Ni2CuGa (space group P4/mmm) by SCAN+rVV10 → density of states within about 0.2 eV of the Fermi level 0.311 states/eV per atom
Mn6BGe2 (space group P-62m) by r2SCAN → density of states within about 0.2 eV of the Fermi level 0.471 states/eV per atom, spin polarisation near the Fermi level -36.32 %, largest spin moment on one atom 3.369 μB
Ge4SSeTe2 (space group I-42m) by vdW-DF-C09 → density of states within about 0.2 eV of the Fermi level 0.387 states/eV per atom
Ti2Co3Al3 (space group P4mm) by HSE06 → density of states within about 0.2 eV of the Fermi level 0.340 states/eV per atom